crystal, symmetry, case, functional, remark, result
SiC, P63mc, "one C atom replacing one Si atom at the (5,3)-type triple Shockley SF on (0001), 4H polytype, Zhdanov numbers counted towards the Si face, charge 0", r2SCAN (VASP), not checked against measurements, "segregation energy at the site closest to the fault plane (relative to the bulk cubic site, negative if bound) 0.016 eV; segregation energy E_seg from the bulk cubic (k) site to the most favourable site near the fault (negative for binding) -0.009 eV"
isolated C⁰–Re⁰ atom pair, -, "lowest electronic state found, spin-unrestricted", scalar-relativistic ωB97M-V, unlike r2SCAN's, net number of unpaired electrons at 0.8 Å 1
outward hopping of atomic S at the Ir(111) facet, -, "1.7 S atoms/nm², from its most stable site up to 2.15 Å deep to that on the surface", r2SCAN+rVV10 + harmonic transition-state theory on rescaled rev-vdW-DF2 geometries and vibrations, "not checked against measurements; metastable, as a structure with a displaced host atom lies lower", log10 of the rate coefficient in 1/s at 200 °C 12.7; log10 of the rate coefficient in 1/s at 300 °C 12.8; log10 of the rate coefficient in 1/s at 400 °C 12.8
bare Cu2O(111), -, "ordered monolayer of the sulfonic acid C4H10O3S (R-SO3H → RSO3* + H*, R = butyl, H* on a surface anion), 3.23 molecules per nm², 1 per cell", BEEF-vdW on rev-vdW-DF2 geometries, not checked against measurements; a non-stoichiometric surface may be more stable; includes a rearrangement of the surface, "average reaction energy per adsorbate (uncoated surface and gas as reference, negative = favourable) -2.14 eV"
"hydroxylated monoclinic ZrO2(-111), with 4.5 bridging OH per nm²", -, "reaction C6H11* + H2O → C6H12O + H* at a full inhibitor layer of 3-hexyne (bound by hexyne + H* → C6H11*; 3.0 per nm²), 1.33 nm² cell, gas at 10 Pa", transition-state theory on ωB97M-V//r2SCAN+rVV10, r2SCAN+rVV10 missed its lab check on layers' densities and losses; a higher saddle may lie on the way; with estimated vibrations, "log10(r_net / s⁻¹) per site at 150 °C, competing reactions neglected -21.0; log10(r_net / s⁻¹) per site at 250 °C, competing reactions neglected -15.8; log10(r_net / s⁻¹) per site at 350 °C, competing reactions neglected -13.1; log10(r_net / s⁻¹) per site at 450 °C, competing reactions neglected -11.2"
the gas-phase protolysis WCl5 + (CH3)3CNH2 → W((CH3)3CNH)Cl4 + HCl, -, -, transition-state theory with Eckart tunneling on ωB97M-V//ωB97X-D3(BJ), this method missed its lab check on rates; strong spin-orbit coupling is left out, decadic logarithm of the reaction rate constant in cm³ per molecule per second at 100 °C in the high-pressure limit -17.2; decadic logarithm of the reaction rate constant in cm³ per molecule per second at 200 °C in the high-pressure limit -16.8; decadic logarithm of the reaction rate constant in cm³ per molecule per second at 300 °C in the high-pressure limit -16.4; decadic logarithm of the reaction rate constant in cm³ per molecule per second at 400 °C in the high-pressure limit -16.2
interstitial O at the coincidence interface of Al3Sc(111) with Ti-terminated TiN(111), -, "most stable interstitial site, one solute atom per 0.87 nm², matched at 1:4 surface cells, rotated by 0°, TiN strained by -3.4% and -3.4%", r2SCAN, "not checked against measurements; an idealized interface, with no sites tried inside the TiN", ΔE for moving the solute from an interstitial site in bulk Al3Sc to the segregation site (negative = downhill) -0.51 eV
an isolated pair of neutral Cr and Ir atoms, -, "lowest electronic state found, spin-unrestricted", scalar-relativistic r2SCAN, -, expectation value of the S² operator with the atoms 0.7 Å apart 3.79; expectation value of the S² operator with the atoms 0.8 Å apart 3.78; expectation value of the S² operator with the atoms 0.9 Å apart 3.79; expectation value of the S² operator with the atoms 1 Å apart 3.79; expectation value of the S² operator with the atoms 1.1 Å apart 3.78; expectation value of the S² operator with the atoms 1.2 Å apart 3.76
3R-MoS2, -, Y_{Mo}, HSE06 + a hydrogenic model with r2SCAN's band mass, the carriers may be the host's own; not checked against measurements, transition level ε(0/−) measured from the VBM 0.08 eV; transition level ε(0/−) measured down from the CBM 1.25 eV
isolated H⁰–Rb⁰ atom pair, -, "lowest electronic state found, relative to the separate atoms", scalar-relativistic MP2, not checked against measurements, energy relative to the separated atoms at R = 1.3 Å 3.978 eV; energy relative to the separated atoms at R = 1.4 Å 2.500 eV; energy relative to the separated atoms at R = 1.5 Å 1.366 eV; energy relative to the separated atoms at R = 1.6 Å 0.499 eV; energy relative to the separated atoms at R = 1.8 Å -0.640 eV; energy relative to the separated atoms at R = 2 Å -1.232 eV
"bare (010) surface of NiSi (space group Pnma, b < a and b < c)", -, "S atom (bonded to H and C, and to Ni of the surface) of intact adsorbed MeSH, coverage 0.89 per nm²", PBEsol ΔSCF on r2SCAN+rVV10 geometries, "not checked against measurements; the thin slab distorts; the surface is metastable, as it has a lower form; at best metastable, as a reacted form is lower", "core-level S 2p3/2 binding-energy shift (relative to S bonded to H and C in gaseous MeSH, after adding the adsorbate-free surface's work function) -0.92 eV"
(010)-oriented monoclinic HfO2 between two (001)-oriented TiN electrodes with O added at an areal density of 3.7 nm⁻², -, "Al on N's site (2.4 Å into the monoclinic HfO2(010) from the electrode's outer plane; nearest its centre are Al at 0.0 Å, O at 1.8 Å and O at 1.9 Å) in a stack", PBEsol on r2SCAN geometries, atoms' shifts narrowly missed their lab check; one small model of the interface; includes a wider rearrangement of the stack; atoms move off their sites, "defect-induced Ti 2p core-level binding energy shift (initial-state approximation, single atom at 3.3 Å from the defect centre, higher-valued of 2 groups there) -0.46 eV; change in initial-state Ti 2p binding energy caused by the defect at one atom 3.4 Å from its centre -0.57 eV; change in initial-state Hf 4f binding energy caused by the defect at one atom 3.5 Å from its centre 0.15 eV; change in initial-state N 1s binding energy caused by the defect at one atom 3.6 Å from its centre 0.12 eV"